monoclinic Ba$_2$Zn$_3$In$_2$ intermetallic in C2/m, Al$_\text{Zn}$ center (4-fold site), on 1 of 12 sublattice sites | HSE06 hybrid DFT | substitutional energy: -0.09 eV
monoclinic Ge$_5$Si$_3$C$_6$ in Cm, P$_\text{Ge}$ center (site 4 of 5), on 1 of 15 sublattice sites | r2SCAN meta-GGA | substitutional energy: 0.52 eV
rhombohedral indium gallium antimonide (In$_4$Ga$_3$Sb$_7$) in R3, Se$_\text{Sb}$ center (site 2 of 3), on 1 of 14 sublattice sites | r2SCAN meta-GGA (remark: doubtful) | substitutional energy: -0.28 eV
orthorhombic VWGeSi$_3$ in Amm2, Mo$_\text{W}$ center, on 1 of 6 sublattice sites | r²SCAN-L (remark: doubtful: it includes the strain energy of another functional's geometry) | substitutional energy: -0.44 eV
B1 InSe, W$_\text{In}$ center, on 1 of 16 sublattice sites | DFT-LDA (remark: doubtful: it includes the strain energy of another functional's geometry) | substitutional energy: 1.50 eV
cubic Ag$_3$AsO$_4$ in P$\bar{4}$3n, Cu$_\text{As}$ center, on 1 of 4 sublattice sites | optB88-vdW (remark: doubtful: it includes the strain energy of another functional's geometry) | substitutional energy: 4.76 eV
monoclinic Ga$_4$PAs$_2$Sb in Pm, Ge$_\text{As}$ center (site 1 of 2), on 1 of 8 sublattice sites | r²SCAN+SOC (remark: doubtful: it includes the strain energy of another functional's geometry) | substitutional energy: 1.10 eV
hexagonal tantalum niobium carbide (TaNbC$_2$) in P$\bar{6}$m2, Si$_\text{C}$ center (next to 3 Nb and 2 Ta), on 1 of 16 sublattice sites | HSE06 hybrid DFT (remark: doubtful: it includes the strain energy of another functional's geometry) | substitutional energy: 3.27 eV
orthorhombic Mo$_5$RuPtAl intermetallic in Pmm2, Ni$_\text{Pt}$ center, on 1 of 4 sublattice sites | r2SCAN meta-GGA | substitutional energy: 0.69 eV
orthorhombic gold zinc indium antimonide (Au$_7$ZnIn$_2$Sb$_2$) in Fmmm, Cu$_\text{Au}$ center (6-fold site), on 1 of 14 sublattice sites | PET-OMat-S (machine-learned potential) | substitutional energy: 0.54 eV
tantalum telluride (Ta$_2$Te$_3$), Se$_\text{Te}$ center (site 1 of 3) in a sheet, on 1 of 18 sublattice sites | TM | substitutional energy: -0.61 eV
Hf2S in P63/mmc, Cd substituting for Hf, 1 in 16 | HSE06 hybrid DFT | substitutional energy: 1.36 eV
Hf4S4SeTe3 in P3m1, Nb substituting for Hf (next to 3 S and 3 Se), 1 in 12 | r²SCAN+D3(BJ) | substitutional energy: 2.49 eV
HgO in P3221, Sb substituting for Hg, 1 in 12 | rVV10 | substitutional energy: -1.18 eV
hexagonal zirconium tungsten nitride (ZrWN$_2$) in P$\bar{6}$m2, Ti$_\text{Zr}$ center, on 1 of 8 sublattice sites | DFT (PBEsol) | substitutional energy: -0.29 eV
hexagonal HfZrCS in P$\bar{6}$m2, N$_\text{C}$ center, on 1 of 8 sublattice sites | PET-MAD-S 1.6 (machine-learned potential) | substitutional energy: -1.24 eV